Computed values

## InGaZnO4 [P2/m], Si on Ga's site next to interstitial O, Ga and Zn ordered in rows, charge +1, on the O site with 1 Ga at 1.94 Å and 3 In at 2.21 to 2.23 Å, atom: O with 1 O at 1.44 Å, 1 Si at 1.76 Å and 1 In at 2.26 Å, part of the defect
r2SCAN ΔSCF results
remark: such values missed their lab check
O 1s BE shift referenced to the mean over O sites in the pristine host: 2.55 eV
initial-state contribution to the O 1s core-level shift relative to the average over O sites in the perfect crystal: 2.02 eV
screening contribution to the O 1s binding-energy shift vs. the oxygen site average in the pristine crystal: 0.53 eV